Simulation summary

(101) surface of α-cristobalite SiO2 with 4.9 Q³ silanols/nm², band of the O-H stretch of hydrogen-bonded OH bonded to Si (2 modes per cell) at the reacting site before the step Hf-O-H* + AlMe3 → Hf-O-AlMe2* + CH4 (earlier: HfCl4 binds at O-H and loses Cl as HCl, then H2O replaces the grafted group's Cl with OH, releasing HCl (three times)), 1.6 nm² supercell / r²SCAN+rVV10 / average length of the bonds undergoing the stretching vibration 0.983 Å / bond-projected interatomic force constant in Cartesian coordinates 39.5 eV/Å² / dHB(H···O) 1.77 Å
bare β-Si3N4(0001), band of the antisymmetric C-H stretch of CH3 bonded to Si (the higher in wavenumber of 2 such; 2 modes per cell) at the reacting site after the step SiMe3(NMe2) → SiMe3* + NMe2*, 1.5 nm² cell / PBEsol (remark: the product may have lower forms) / average length of the bonds undergoing the stretching vibration 1.096 Å
Cl/Si(001)-(2×1), band of the symmetric Si-Cl stretch of Cl bonded to Si (mixed with the Ge-Si stretch of Si bonded to three Cl and Ge; one mode per cell) at the reacting site after the step SiCl2(g) + Cl* → SiCl3* (at a surface Ge atom next to Ge), 2.4 nm² supercell / r²SCAN+rVV10 (remark: the product may have lower forms) / average length of the bonds undergoing the stretching vibration 2.035 Å / bond-projected interatomic force constant in Cartesian coordinates 15.3 eV/Å² / assigned motion's contribution to the vibrational band 72 %